Calculations on ordered InTe0.5S0.5 (Fmmm, no. 69) (ε_[001] = +0.8%, uniaxial) with PET-MAD-S 1.6 (machine-learned potential) yield a ΔE vs. the undeformed cell of 0.171 meV atom⁻¹ and a stress along the uniaxial loading direction (positive for tension) of 0.218 GPa.
Calculations on ordered ZnTe0.25Se0.75 (P-43m, no. 215) (under 2 GPa pressure) with DFT-PBE (remark: doubtful) yield a low-frequency dielectric constant of 10.9.
Calculations on Cs2SiP2 (Ibam, no. 72) with DFT-PBEsol yield a conduction-band effective mass of 0.54 m0.
Calculations on Mn3SeO6 (R-3, no. 148) (lattice parameters set to Mn3TeO6 values) with DFT-PBE yield a total magnetic moment per atom of 1.30 μB/atom.
Calculations on Mg2ScTa intermetallic (Pmm2, no. 25) (ε_biax = -1% in the (001) plane) with DFT-PBEsol yield a D(E) averaged from about 0.2 eV below to about 0.2 eV above EF of 1.012 states/eV per atom, a ΔE vs. the undeformed cell of 1.058 meV atom⁻¹ and an avg. in-plane stress (+ = tension) of -0.807 GPa.
With DFT (LDA), we obtain for 4H-SiC (P63mc) (+4.5% biaxial strain in the (0001) plane, other dimensions held) a ΔE vs. the undeformed cell of 73.05 meV atom⁻¹ and an avg. in-plane stress (+ = tension) of 23.40 GPa.
With PW91, we obtain for SrFePbBi intermetallic (I4/mmm, no. 139) (remark: not the ground state) a D(E) averaged from about 0.2 eV below to about 0.2 eV above EF of 1.042 states/eV per atom, a spin polarization P close to the Fermi level of -32.61 % and a largest single-site spin moment (m_max) of 2.578 μ_B.
With MACE-MPA-0 (machine-learned potential), we obtain for TaTiSiGe (Pmmn, no. 59) an atomic volume of 15.9 Å3/atom.
With DFT-r2SCAN, we obtain for the lithium scandium zinc germanide LiScZn4Ge4 (P4mm, no. 99) a D(E) averaged from about 0.2 eV below to about 0.2 eV above EF of 0.264 states/eV per atom.
Calculations on TaWMo2 (P2/m) (-1% biaxial strain in the (001) plane) with DFT-PBE yield a D(E) averaged from about 0.2 eV below to about 0.2 eV above EF of 0.425 states/eV per atom, a Fermi velocity averaged over the Fermi surface of 7.386 10⁵ m/s, a ΔE vs. the undeformed cell of 4.452 meV atom⁻¹ and an avg. in-plane stress (+ = tension) of -4.143 GPa.
Calculations on the sodium nickel arsenide Na2NiAs2 (Cmcm, no. 63) with DFT-PBE yield a D(E) averaged from about 0.2 eV below to about 0.2 eV above EF of 0.251 states/eV per atom.
Calculations on orthorhombic Cu2GeSe3 (Imm2, no. 44) with LAK yield a calculated bandgap of 0.00 eV. In the lab, it shows a band gap of 0.8 eV.
With HSE06@PBE, we obtain for the zinc oxide ZnO ([11-20]–[0001] shear strain: +3%) a calculated bandgap of 2.64 eV. As measured, unstrained ZnO (wurtzite, P63mc) has a band gap of 3.37 eV.
Calculations on FeTeS (P2_1/c, no. 14) (ε_[010] = +1%, uniaxial) with PET-OMAD-S (machine-learned potential) yield a ΔE vs. the undeformed cell of 1.016 meV atom⁻¹ and a stress along the uniaxial loading direction (positive for tension) of 1.905 GPa.
With DFT-PBEsol, we obtain for TiZrMgBaO6 (F-43m, no. 216) (remark: doubtful) a mh* (harmonic average over directions) of 1.339 m0.
Calculations on SbAl5P3As3 (Cm) with PET-MAD-S 1.6 (machine-learned potential) yield an incompressibility of 64 GPa.
Calculations on Na2TaNbO6 (P4/mmm) with DFT-PBE yield a lowest optical-branch frequency at the BZ center (negative for an imaginary mode) of -175.5 cm^-1, an average ε∞ of 5.690, a direction-averaged n(0) of 2.385 and a ne − no of -0.006.
With CHGNet 0.3.0 (machine-learned potential), we obtain for ordered AlIn0.5Ga0.5O3 (P-3m1, no. 164) (ε_[0001] = +1.5%, uniaxial) an atomic volume of 10.6 Å3/atom.
Calculations on NaLiTa2O6 (R32) with DFT-PBEsol yield a formation energy from the elements of -2.73 eV per atom.
Calculations on B20 MnSi (P2_13, no. 198) (ε_[111] = +0.8%, uniaxial) with DFT-PBEsol yield a calculated bandgap of 0.00 eV. As measured, unstrained MnSi (P213) has a band gap of 0 eV (a metal, no gap).
Calculations on ordered Hf0.25Ti0.75O2 (P2, no. 3) (ε_biax = +3% in the (001) plane) with r2SCANh yield a calculated bandgap of 3.90 eV.
With DFT-PBE, we obtain for NbW (Cmmm) (+1.5% uniaxial strain along [010]) (remark: without LO-TO splitting) a highest phonon wavenumber at q = 0 (without LO–TO splitting) of 225 cm^-1.
With PBE+D3(BJ), we obtain for the hafnium platinum sulfide HfPtS4 (P2/m, no. 10) (ε_biax = +1.6% in the (001) plane) (remark: doubtful: the k-points may have missed a band edge, or a crossing of bands) a conduction-band effective mass of 0.46 m0.
With DFT-PBE, we obtain for Na4TeO5 (P-1, no. 2) (ε_biax = -1.2% in the (100) plane) a conduction-band effective mass of 0.44 m0.